DFT results

Q: What does r2SCAN meta-GGA give for CuIrZr4 [#97] (remark: metallic, and in good metals electrons carry most of the heat)?
A: The K/G is 4.70, the longitudinal wave velocity is 4.39 km/s, the sound velocity v_T (shear mode) is 1.79 km/s, the average speed of sound is 2.02 km/s, the T_D is 224 K and the κ_L,min is 0.61 W/(m·K).

Q: What does r2SCAN meta-GGA give for SnAg2Ca2 [#15] (remark: metallic, and in good metals electrons carry most of the heat)?
A: The K/G is 2.54, the longitudinal wave velocity is 3.74 km/s, the sound velocity v_T (shear mode) is 1.90 km/s, the average speed of sound is 2.13 km/s, the T_D is 218 K and the κ_L,min is 0.49 W/(m·K).

Task: estimate the r2SCAN+rVV10 result for BiBa5SbO2 [#123].
Answer: K/G 2.51, longitudinal wave velocity 3.30 km/s, sound velocity v_T (shear mode) 1.68 km/s, average speed of sound 1.89 km/s, T_D 174 K and κ_L,min 0.36 W/(m·K)

Task: estimate the r2SCAN meta-GGA result for InNi6Sc12 [#204] (remark: metallic, and in good metals electrons carry most of the heat).
Answer: K/G 2.19, longitudinal wave velocity 5.35 km/s, sound velocity v_T (shear mode) 2.85 km/s, average speed of sound 3.18 km/s, T_D 353 K and κ_L,min 0.85 W/(m·K)

Q: What does r2SCAN meta-GGA give for CdCuAgSiS4 [#82]?
A: The K/G is 3.13, the longitudinal wave velocity is 4.83 km/s, the sound velocity v_T (shear mode) is 2.29 km/s, the average speed of sound is 2.57 km/s, the T_D is 280 K and the κ_L,min is 0.70 W/(m·K).

Task: estimate the r2SCAN meta-GGA result for Zr2NbRu5Si2 [P4/mbm] (remark: metallic, and in good metals electrons carry most of the heat).
Answer: K/G 2.34, longitudinal wave velocity 6.34 km/s, sound velocity v_T (shear mode) 3.31 km/s, average speed of sound 3.70 km/s, T_D 442 K and κ_L,min 1.2 W/(m·K)

Task: estimate the r2SCAN meta-GGA result for Ta5Mo4Cr [P4/mmm] (remark: metallic, and in good metals electrons carry most of the heat).
Answer: K/G 2.88, longitudinal wave velocity 4.89 km/s, sound velocity v_T (shear mode) 2.38 km/s, average speed of sound 2.68 km/s, T_D 314 K and κ_L,min 0.83 W/(m·K)

Task: estimate the r2SCAN+U+rVV10 result for Fe7Sb10O18Cl8 [#2].
Answer: K/G 2.34, longitudinal wave velocity 3.37 km/s, sound velocity v_T (shear mode) 1.76 km/s, average speed of sound 1.97 km/s, T_D 225 K and κ_L,min 0.57 W/(m·K)

Q: What does r2SCAN meta-GGA give for LaPd2As2 [P4/nmm] (remark: metallic, and in good metals electrons carry most of the heat)?
A: The K/G is 3.03, the longitudinal wave velocity is 4.47 km/s, the sound velocity v_T (shear mode) is 2.14 km/s, the average speed of sound is 2.40 km/s, the T_D is 265 K and the κ_L,min is 0.67 W/(m·K).
In experiments on LaPd2As2 (ThCr2Si2 type, collapsed tetragonal, I4/mmm), the Debye temperature is 261 K (calorimetric).

Task: estimate the r2SCAN+rVV10 result for C20H18I4N4O2 [#2].
Answer: K/G 2.14, longitudinal wave velocity 3.52 km/s, sound velocity v_T (shear mode) 1.89 km/s, average speed of sound 2.11 km/s, T_D 268 K and κ_L,min 0.74 W/(m·K)

Q: What does r2SCAN meta-GGA give for TiFe12 [I4/mmm] (remark: metallic, and in good metals electrons carry most of the heat)?
A: The K/G is 2.26, the longitudinal wave velocity is 5.82 km/s, the sound velocity v_T (shear mode) is 3.07 km/s, the average speed of sound is 3.43 km/s, the T_D is 439 K and the κ_L,min is 1.2 W/(m·K).

Task: estimate the r2SCAN meta-GGA result for Ga2PdNi2 [#127] (remark: metallic, and in good metals electrons carry most of the heat).
Answer: K/G 3.17, longitudinal wave velocity 5.04 km/s, sound velocity v_T (shear mode) 2.38 km/s, average speed of sound 2.67 km/s, T_D 340 K and κ_L,min 0.99 W/(m·K)

Task: estimate the r2SCAN+rVV10 result for CH5B9Br5Cs [#129].
Answer: K/G 2.11, longitudinal wave velocity 2.60 km/s, sound velocity v_T (shear mode) 1.40 km/s, average speed of sound 1.56 km/s, T_D 180 K and κ_L,min 0.45 W/(m·K)

Task: estimate the r2SCAN meta-GGA result for Y10Sn3Sb3 [P-62m] (remark: metallic, and in good metals electrons carry most of the heat).
Answer: K/G 1.52, longitudinal wave velocity 4.64 km/s, sound velocity v_T (shear mode) 2.74 km/s, average speed of sound 3.04 km/s, T_D 298 K and κ_L,min 0.61 W/(m·K)

Task: estimate the r2SCAN meta-GGA result for Pt6Mg5Sc [#65] (remark: metallic, and in good metals electrons carry most of the heat).
Answer: K/G 2.11, longitudinal wave velocity 4.40 km/s, sound velocity v_T (shear mode) 2.37 km/s, average speed of sound 2.65 km/s, T_D 314 K and κ_L,min 0.81 W/(m·K)

Q: What does r2SCAN+rVV10 give for MgBaGeS4 [#11]?
A: The K/G is 1.82, the longitudinal wave velocity is 4.30 km/s, the sound velocity v_T (shear mode) is 2.42 km/s, the average speed of sound is 2.70 km/s, the T_D is 278 K and the κ_L,min is 0.61 W/(m·K).